Simulation summary

Pd3Zr2Si4 (Cmce, orthorhombic) was studied in DFT-r2SCAN, where its average Bader volume per Zr atom equals 14.4 Å³, its average Bader volume per Pd atom equals 17.7 Å³ and its average Bader volume per Si atom equals 14.4 Å³.

Zn5Cu (Pmma, orthorhombic) was studied in DFT-r2SCAN, where its average Bader volume per Cu atom equals 13.2 Å³ and its average Bader volume per Zn atom equals 13.5 Å³.

Within r2SCAN+U, RhFeO4 (P2_1/c, monoclinic) is found to have an average Bader volume per Fe atom of 7.2 Å³, an average Bader volume per Rh atom of 10.3 Å³ and an average Bader volume per O atom of 11.0 Å³.

Mo3Ta4 (I4/mmm, tetragonal) was studied in DFT-r2SCAN, where its average Bader volume per Ta atom equals 16.1 Å³ and its average Bader volume per Mo atom equals 17.8 Å³.

YTeO3Cl (Pnma, orthorhombic) was studied in DFT-r2SCAN, where its average Bader volume per Y atom equals 12.8 Å³, its average Bader volume per Te atom equals 21.2 Å³, its average Bader volume per Cl atom equals 33.6 Å³ and its average Bader volume per O atom equals 16.6 Å³.

GaBiF6 (R-3, rhombohedral) was studied in DFT-r2SCAN, where its average Bader volume per Bi atom equals 17.5 Å³, its average Bader volume per Ga atom equals 6.4 Å³ and its average Bader volume per F atom equals 15.4 Å³.

Within DFT-r2SCAN, GaCuIrSr (R3m, rhombohedral) is found to have an average Bader volume per Sr atom of 20.7 Å³, an average Bader volume per Ir atom of 28.5 Å³, an average Bader volume per Cu atom of 18.2 Å³ and an average Bader volume per Ga atom of 18.1 Å³.

AlCu6Hf (Pmm2, orthorhombic) was studied in DFT-r2SCAN, where its average Bader volume per Hf atom equals 13.1 Å³, its average Bader volume per Cu atom equals 13.9 Å³ and its average Bader volume per Al atom equals 7.6 Å³.

IrNbTa2 (Ama2, orthorhombic) was studied in DFT-r2SCAN, where its average Bader volume per Ta atom equals 15.1 Å³, its average Bader volume per Nb atom equals 14.4 Å³ and its average Bader volume per Ir atom equals 23.4 Å³.

AlMgF5 (C2/c, monoclinic) was studied in DFT-r2SCAN, where its average Bader volume per Mg atom equals 4.7 Å³, its average Bader volume per Al atom equals 3.0 Å³ and its average Bader volume per F atom equals 13.8 Å³.

Within DFT-r2SCAN, ZnIr3Sr2Ge4 (P-4m2, tetragonal) is found to have an average Bader volume per Sr atom of 17.3 Å³, an average Bader volume per Ir atom of 24.4 Å³, an average Bader volume per Zn atom of 15.0 Å³ and an average Bader volume per Ge atom of 17.2 Å³.

Within DFT-r2SCAN, InCu2 (Fd-3m, cubic) is found to have an average Bader volume per Cu atom of 13.1 Å³ and an average Bader volume per In atom of 17.7 Å³.

Within DFT-r2SCAN, RuNiMg2Sb2 (Ibam, orthorhombic) is found to have an average Bader volume per Mg atom of 6.3 Å³, an average Bader volume per Ni atom of 15.6 Å³, an average Bader volume per Ru atom of 21.3 Å³ and an average Bader volume per Sb atom of 31.9 Å³.

Within DFT-r2SCAN, Ac2SbH3 (C2/m, monoclinic) is found to have an average Bader volume per Ac atom of 25.8 Å³, an average Bader volume per Sb atom of 44.6 Å³ and an average Bader volume per H atom of 10.4 Å³.

Within r2SCAN+rVV10, ReTl6Cl12 (R-3, rhombohedral) is found to have an average Bader volume per Tl atom of 29.7 Å³, an average Bader volume per Re atom of 12.8 Å³ and an average Bader volume per Cl atom of 30.0 Å³.

Within DFT-r2SCAN, Hf4SrS8 (R-3m, rhombohedral) is found to have an average Bader volume per Sr atom of 20.0 Å³, an average Bader volume per Hf atom of 12.5 Å³ and an average Bader volume per S atom of 30.4 Å³.